Calculated properties

Q: What does PBEsol against the same structure give for c-boron nitride (compare: structure)?
A: The PBEsol energy relative to the lower-energy structure in its trial report is -29 meV per atom.

Task: estimate the r²SCAN+rVV10 result for Cs2VAs2 (Ibam, orthorhombic) (remark: the magnetic order is undecided).
Answer: maximum on-site magnetic moment 1.33 Bohr magnetons, net magnetization 0.00 T and energy by which FM order is favored over the best competing order -1 meV per magnetic atom

Q: What does r²SCAN give for K2CoH7 (Imm2, orthorhombic) (spin-restricted)?
A: The formation enthalpy is -0.22 eV per atom.

Task: estimate the r²SCAN+rVV10 result for AgPd2Br5 (Fdd2, orthorhombic) (spin-restricted).
Answer: V/N 25.4 Å3/atom